Simulation summary

tetragonal AgPdZr(110) surface (I4mm, #107), thickness t = 4.9 Å; DFT-r2SCAN; average DOS within approximately ±0.2 eV of the Fermi level: 0.776 states/eV per atom
MgPd6Zn5 (Cmmm), neutral Mg-on-Zn antisite (site 3 of 3), 36-atom cell; r2SCAN+SOC; average DOS within approximately ±0.4 eV of the Fermi level: 0.247 states/eV per atom
Mo4TaW4, (100)-oriented film, ~10 Å thick, indexed on the ordered crystal's axes, outermost Mo replaced by Nb; DFT-HSE06; average DOS within approximately ±0.2 eV of the Fermi level: 0.488 states/eV per atom
double perovskite La2NaO6Ru, rhodium on the ruthenium site (RhRu), 1/4 substitution; DFT-r2SCAN (remark: not the ground state; doubtful); computed maximum gap around the Fermi energy: 0.739 eV; computed energy gap between occupied and unoccupied states: 0.305 eV